DFT results

Crystal; Case; Method; Remark; Result
amorphous multicomponent oxide with In, Ga and Zn cations in a mole ratio of 1:3:6; "Zn atom (neighbours O at 1.88, 1.90, 1.96 and 2.11 Å; nearest metal Zn at 2.89 Å; 4.42 Å from the defect) at interstitial H (charge 0; as H on metal; nearest metals Zn at 1.7 Å, Zn at 1.7 Å, Zn at 2.8 Å, Zn at 3.0 Å and Zn at 3.1 Å)"; r²SCAN; "a learned potential made the glass; the structure isn't a minimum in HSE06; this form is never the stable one in HSE06"; "s contribution to the local spin moment in the PAW sphere -0.006 electrons; atomic p spin population (PAW sphere) 0.006 electrons; spin-up minus spin-down d occupation in the atom's PAW sphere 0.044 electrons"
gas-phase reaction MoHCl3(NCMe)2 → MoCl2(NCMe)2 + HCl; NCMe: acetonitrile; PBE0-D3(BJ); not checked against measurements; "enthalpy of reaction at 298 K 84.1 kJ mol⁻¹; ΔS of reaction at T = 298 K and p = 1 bar 163 J/(mol K)"
adsorbed Cu monomer on clean TaN(100) (cubic, distorted); -; rev-vdW-DF2; a soft, vacancy-free slab, unlike the real crystal; "nearest-neighbor Ta distance at the lowest-energy site 2.69 Å; height above the topmost atom of the clean surface at the most stable adsorption site 1.86 Å; Bader charge at the most stable site -0.28 e; magnitude of the adatom's Hirshfeld magnetic moment (spin only) at the lowest-energy site 0.00 Bohr magnetons"
OH-terminated amorphous InGaZnO4 (6.9 OH nm⁻²); "Cl atom (in ClMoO2; bonded to Mo) of reacted MoO2Cl2 (split into ClMoO2 (on O) and Cl (on Ga)), coverage 0.86 per nm²"; r²SCAN on r²SCAN+rVV10 geometries; "one small patch, and a learned potential made the glass; the surface is metastable, as it has a lower form; other products may be lower"; "Cl Bader charge (ground state) -0.50 e; final-state Bader charge of Cl, including the core-hole charge 0.14 e; adsorbate's uptake of Bader electrons in response to core ionisation (overstates the charge transfer) 0.25"